At the r2SCAN on HSE06 geometries level, a W interstitial defect in diamond cubic Si (charge +1, spin 1/2, about C3v symmetry, nucleus: Si with 4 Si at 2.35 to 2.36 Å, 4.53 Å from the atom with the most spin, mean of 3 alike) (remark: sensitive to the k-mesh; the isotropic part lacks core polarization) shows an isotropic ²⁹Si hyperfine coupling a of -8.29 MHz and an axial ²⁹Si hyperfine coupling b (A∥ = a + 2b) of -0.43 MHz.

According to HSE06, a Ge dopant on a Si site neighboring a native O interstitial in alpha-quartz SiO2 (space group P3221) (charge -1, spin 1/2, about C1 symmetry, nucleus: Si with 5 O at 1.64 to 1.79 Å, 1.7 Å from the atom with the most spin) (remark: the isotropic part lacks core polarization) has an isotropic ²⁹Si hyperfine coupling a of 49.6 MHz and an axial ²⁹Si hyperfine coupling b (A∥ = a + 2b) of -1.51 MHz.

According to DD-PBE0 on HSE06 geometries, an O dopant on a C site neighboring an O dopant on a C site in 4H-SiC (4H polytype, charge +1, spin 1/2, on the hexagonal site of C and the hexagonal site of C, about C1 symmetry, nucleus: Si with 3 C at 1.87 to 1.88 Å, with the most spin) (remark: this charge is never the stable one; the isotropic part lacks core polarization) has an isotropic ²⁹Si hyperfine coupling a of -313 MHz and an axial ²⁹Si hyperfine coupling b (A∥ = a + 2b) of -46.6 MHz.

At the DD-PBE0 on HSE06 geometries level, a Si-site vacancy in β-Si3N4 (charge -3, spin 1/2, about Cs symmetry, nucleus: Si with 4 N at 1.66 to 1.76 Å, 3.7 Å from the atom with the most spin, mean of 2 alike) (remark: the isotropic part lacks core polarization) shows an isotropic ²⁹Si hyperfine coupling a of 2.08 MHz and an axial ²⁹Si hyperfine coupling b (A∥ = a + 2b) of -1.16 MHz.

According to r2SCAN on HSE06 geometries, a vacancy of N in Si2N2O (space group Cmc21) (charge 0, spin 1/2, about C1 symmetry, nucleus: Si with 1 O at 1.62 Å and 3 N at 1.72 to 1.73 Å, 3.04 Å from the atom with the most spin) (remark: a lower, rearranged state exists; the state is in doubt; the isotropic part lacks core polarization) has an isotropic ²⁹Si hyperfine coupling a of -28.2 MHz and an axial ²⁹Si hyperfine coupling b (A∥ = a + 2b) of -1.85 MHz.